Calculated properties

optB88-vdW//rev-vdW-DF2 gives the reaction CHCHCCHCHC* → CCHCHCCHC* + H* on Ru(10-11) (remark: not checked against measurements) a reaction energy for separately adsorbed reactants and products of -0.46 eV.